1. the aqueous cleavage of the Ge-O bond of Ge(SiH3)3-OH (a cluster model of SiGe) by H3PO4, 3 further explicit waters, etchant at 1 mol/L, direct path with no adduct: ωB97M-V/SMD//B3LYP-D4 (remark: this method missed its lab check) gas-phase electronic term ΔE‡_gas of the Gibbs energy of activation at 25 °C -55.8 kJ/mol, solvation part of ΔG_act (continuum model, T = 25 °C) 44.7 kJ/mol, contribution of the zero-point energy change to the free energy of activation at 25 °C 1.2 kJ/mol, ΔH‡_thermal (25 °C, excl. ZPE) -3.2 kJ/mol, -TΔS term in the Gibbs free energy barrier at 25 °C 63.4 kJ/mol
2. the aqueous cleavage of the Si-H bond of Si(SiH3)3-H (a cluster model of silicon) by water, 4 further explicit waters, in pure water, associative path: ωB97M-V/SMD//B3LYP-D4 (remark: this method missed its lab check) gas-phase electronic term ΔE‡_gas of the Gibbs energy of activation at 25 °C 112.3 kJ/mol, solvation part of ΔG_act (continuum model, T = 25 °C) -27.8 kJ/mol, contribution of the zero-point energy change to the free energy of activation at 25 °C -9.7 kJ/mol, ΔH‡_thermal (25 °C, excl. ZPE) -3.1 kJ/mol, -TΔS term in the Gibbs free energy barrier at 25 °C 56.1 kJ/mol
3. aqueous oxidation of the Si-As bond of SiF3-AsH2 (a cluster model of arsenic-doped silicon) by H2O2, 3 more waters included explicitly, 1 mol dm⁻³ etchant, oxidation proceeds stepwise: ωB97M-V/SMD//B3LYP-D4 (remark: this method missed its lab check) gas-phase electronic term ΔE‡_gas of the Gibbs energy of activation at 25 °C -13.1 kJ/mol, solvation part of ΔG_act (continuum model, T = 25 °C) 28.1 kJ/mol, contribution of the zero-point energy change to the free energy of activation at 25 °C 2.8 kJ/mol, ΔH‡_thermal (25 °C, excl. ZPE) -2.0 kJ/mol, -TΔS term in the Gibbs free energy barrier at 25 °C 57.1 kJ/mol
4. aqueous-phase B–O cleavage of the borosilicate glass model BF2–OSi(OH)3 by the HF/H3O⁺ combination, 3 extra explicit H2O, [preassociated etchant] = 1 M, associative mechanism: ωB97M-V/SMD//B3LYP-D4 (remark: this method missed its lab check; rough, as its top isn't a saddle) gas-phase electronic term ΔE‡_gas of the Gibbs energy of activation at 25 °C 14.6 kJ/mol, solvation part of ΔG_act (continuum model, T = 25 °C) 67.2 kJ/mol
5. Si(OH)3-OGe(OH)3 + H2PO4⁻ reaction (aqueous, Si-O cleavage, SiGe oxide cluster model), with 3 extra explicit water molecules and 1 M etchant, via an associative route: ωB97M-V/SMD//B3LYP-D4 (remark: this method missed its lab check) gas-phase electronic term ΔE‡_gas of the Gibbs energy of activation at 25 °C 56.3 kJ/mol, solvation part of ΔG_act (continuum model, T = 25 °C) 2.3 kJ/mol, contribution of the zero-point energy change to the free energy of activation at 25 °C -4.8 kJ/mol, ΔH‡_thermal (25 °C, excl. ZPE) -4.4 kJ/mol, -TΔS term in the Gibbs free energy barrier at 25 °C 11.3 kJ/mol
6. aqueous cleavage of the Si-O bond of Si(NH2)3-OSiH3 (a cluster model of silicon oxynitride) by HO2⁻ (keeping its O-O bond), with 3 extra explicit water molecules and 1 M etchant, via an associative route: ωB97M-V/SMD//B3LYP-D4 (remark: this method missed its lab check; probably overstates the barrier, as another protonated group would leave first) gas-phase electronic term ΔE‡_gas of the Gibbs energy of activation at 25 °C 49.1 kJ/mol, solvation part of ΔG_act (continuum model, T = 25 °C) 9.5 kJ/mol, contribution of the zero-point energy change to the free energy of activation at 25 °C 2.4 kJ/mol, ΔH‡_thermal (25 °C, excl. ZPE) -3.4 kJ/mol, -TΔS term in the Gibbs free energy barrier at 25 °C 9.7 kJ/mol
7. the aqueous oxidation of the In-As bond of In(OH)2(H2O)-AsH2 (a cluster model of InAs) by H2O2, no further explicit waters, etchant at 1 mol/L, multistep oxidation: ωB97M-V/SMD//B3LYP-D4 (remark: this method missed its lab check; B3LYP-D4 and ωB97M-V disagree, so the saddle may be misplaced; probably too high, as this functional overestimates saddles with a long O-O bond; the metal has fewer neighbors than in many solids, so may react far more easily than its film; the metal may hold too few waters; ωB97M-V's barriers on metals are below measured ones) gas-phase electronic term ΔE‡_gas of the Gibbs energy of activation at 25 °C 93.6 kJ/mol, solvation part of ΔG_act (continuum model, T = 25 °C) 1.6 kJ/mol, contribution of the zero-point energy change to the free energy of activation at 25 °C -3.8 kJ/mol, ΔH‡_thermal (25 °C, excl. ZPE) 3.3 kJ/mol, -TΔS term in the Gibbs free energy barrier at 25 °C 33.2 kJ/mol
8. reaction of H3PO4 with SiF2-O in the SiF2O(SiH2O)3 ring (cluster model of SiO2) in aqueous solution, breaking the Si-O bond, with 3 extra explicit water molecules and 1 M etchant, via an associative route: ωB97M-V/SMD//B3LYP-D4 (remark: this method missed its lab check) gas-phase electronic term ΔE‡_gas of the Gibbs energy of activation at 25 °C -87.6 kJ/mol, solvation part of ΔG_act (continuum model, T = 25 °C) 71.1 kJ/mol, contribution of the zero-point energy change to the free energy of activation at 25 °C 9.4 kJ/mol, ΔH‡_thermal (25 °C, excl. ZPE) -3.6 kJ/mol, -TΔS term in the Gibbs free energy barrier at 25 °C 68.9 kJ/mol
9. cleavage of the Nb–O bond by H3PO4 in water for the NbO(OH)2-ONbO(OH)2 cluster model of Nb2O5, 1 M etchant, 3 more waters treated explicitly, bond from the metal to the incoming group forms first: ωB97M-V/SMD//B3LYP-D4 (remark: this method missed its lab check; the metal has fewer neighbors than in many solids, so may react far more easily than its film; the metal may hold too few waters; ωB97M-V's barriers on metals are below measured ones; forms with a further bridge, which can be much lower, were left out) gas-phase electronic term ΔE‡_gas of the Gibbs energy of activation at 25 °C -59.9 kJ/mol, solvation part of ΔG_act (continuum model, T = 25 °C) 104.0 kJ/mol, contribution of the zero-point energy change to the free energy of activation at 25 °C -7.3 kJ/mol, ΔH‡_thermal (25 °C, excl. ZPE) -3.1 kJ/mol, -TΔS term in the Gibbs free energy barrier at 25 °C 5.5 kJ/mol
10. HF/H3PO4-driven aqueous cleavage of the Si-O bond in the SiO_xN_y model cluster Si(NH2)(OH)2-OSiH3, 3 extra explicit H2O, [preassociated etchant] = 1 M, associative mechanism: ωB97M-V/SMD//B3LYP-D4 (remark: this method missed its lab check; probably overstates the barrier, as another protonated group would leave first) gas-phase electronic term ΔE‡_gas of the Gibbs energy of activation at 25 °C 82.6 kJ/mol, solvation part of ΔG_act (continuum model, T = 25 °C) -15.6 kJ/mol, contribution of the zero-point energy change to the free energy of activation at 25 °C -6.2 kJ/mol, ΔH‡_thermal (25 °C, excl. ZPE) -0.3 kJ/mol, -TΔS term in the Gibbs free energy barrier at 25 °C -1.2 kJ/mol
11. H2O2-induced Ge–N bond breaking without O–O dissociation at an oxidized germanium nitride surface in water (cluster model: GeF3-NHGe(OH)3), with 3 extra explicit water molecules and 1 M etchant, via an associative route: ωB97M-V/SMD//B3LYP-D4 (remark: this method missed its lab check; rough, as its top isn't a saddle) gas-phase electronic term ΔE‡_gas of the Gibbs energy of activation at 25 °C 77.6 kJ/mol, solvation part of ΔG_act (continuum model, T = 25 °C) -9.2 kJ/mol, contribution of the zero-point energy change to the free energy of activation at 25 °C -12.8 kJ/mol, ΔH‡_thermal (25 °C, excl. ZPE) 2.2 kJ/mol, -TΔS term in the Gibbs free energy barrier at 25 °C -4.9 kJ/mol
12. the aqueous cleavage of the B-O bond of B(OH)F-OSi(OH)3 (a cluster model of borosilicate glass) by OH⁻ with N(CH3)4⁺, 3 further explicit waters, etchant at 1 mol/L, its parts already together, associative path: ωB97M-V/SMD//B3LYP-D4 (remark: this method missed its lab check) gas-phase electronic term ΔE‡_gas of the Gibbs energy of activation at 25 °C 89.9 kJ/mol, solvation part of ΔG_act (continuum model, T = 25 °C) -25.9 kJ/mol, contribution of the zero-point energy change to the free energy of activation at 25 °C -4.7 kJ/mol, ΔH‡_thermal (25 °C, excl. ZPE) 1.6 kJ/mol, -TΔS term in the Gibbs free energy barrier at 25 °C -4.3 kJ/mol
13. hydrolytic cleavage of the indium–antimony bond of the InSb model compound In(OH)2(H2O)-SbH2 by H2O in an aqueous medium, pure-water hydrolysis, 3 explicit water molecules added: ωB97M-V/SMD//B3LYP-D4 (remark: this method missed its lab check; B3LYP-D4 and ωB97M-V disagree, so the saddle may be misplaced; the metal has fewer neighbors than in many solids, so may react far more easily than its film; the metal may hold too few waters; ωB97M-V's barriers on metals are below measured ones) gas-phase electronic term ΔE‡_gas of the Gibbs energy of activation at 25 °C 155.4 kJ/mol, solvation part of ΔG_act (continuum model, T = 25 °C) -15.7 kJ/mol, ΔH‡_thermal (25 °C, excl. ZPE) 1.9 kJ/mol, -TΔS term in the Gibbs free energy barrier at 25 °C -3.5 kJ/mol
14. cleavage of the Ga–N bond by H3PO4 in water for the Ga(NH2)2(NH3)-NHGa(NH2)2(NH3) cluster model of GaN, 1 M etchant, 3 more waters treated explicitly, bond from the metal to the incoming group forms first: ωB97M-V/SMD//B3LYP-D4 (remark: this method missed its lab check; the metal has fewer neighbors than in many solids, so may react far more easily than its film; the metal may hold too few waters; ωB97M-V's barriers on metals are below measured ones; forms with a further bridge, which can be much lower, were left out) gas-phase electronic term ΔE‡_gas of the Gibbs energy of activation at 25 °C 44.3 kJ/mol, solvation part of ΔG_act (continuum model, T = 25 °C) 3.6 kJ/mol, contribution of the zero-point energy change to the free energy of activation at 25 °C -5.5 kJ/mol, ΔH‡_thermal (25 °C, excl. ZPE) -0.1 kJ/mol, -TΔS term in the Gibbs free energy barrier at 25 °C -0.3 kJ/mol
15. Si-Si bond cleavage in SiF3-SiH(SiH3)2 (a cluster model of silicon) by HF2⁻ in aqueous solution, with 3 extra explicit water molecules and 1 M etchant, via an associative route: ωB97M-V/SMD//B3LYP-D4 (remark: this method missed its lab check) gas-phase electronic term ΔE‡_gas of the Gibbs energy of activation at 25 °C 101.2 kJ/mol, solvation part of ΔG_act (continuum model, T = 25 °C) -65.6 kJ/mol, contribution of the zero-point energy change to the free energy of activation at 25 °C 1.2 kJ/mol, ΔH‡_thermal (25 °C, excl. ZPE) -5.0 kJ/mol, -TΔS term in the Gibbs free energy barrier at 25 °C 12.7 kJ/mol
16. reaction of F⁻ with the SiGe oxide cluster model Ge(OH)3-OSiH3 that breaks the Ge–O bond in aqueous solution, with 6 extra explicit water molecules and 1 M etchant, via an associative route: ωB97M-V/SMD//B3LYP-D4 (remark: this method missed its lab check) gas-phase electronic term ΔE‡_gas of the Gibbs energy of activation at 25 °C 38.6 kJ/mol, solvation part of ΔG_act (continuum model, T = 25 °C) 16.2 kJ/mol, contribution of the zero-point energy change to the free energy of activation at 25 °C -3.3 kJ/mol, ΔH‡_thermal (25 °C, excl. ZPE) -2.3 kJ/mol, -TΔS term in the Gibbs free energy barrier at 25 °C 4.3 kJ/mol